Computed values

Ge–O bond cleavage in Ge(OH)3-OSiH3 (a cluster model of SiGe oxide) by aqueous OH⁻, microsolvated with 1 extra H2O, 1 mol·L⁻¹ etchant, associative (via adduct)
functional: ωB97M-V/SMD//B3LYP-D4
remark: this method missed its lab check; with so few waters the barrier may be far off
Gibbs energy barrier at 25 °C (largest rise from the reactants or any minimum reached first): 32.8 kJ/mol
log10 of the Eyring rate per bond in s⁻¹ (25 °C, 1 mol/L of etchant): 7.0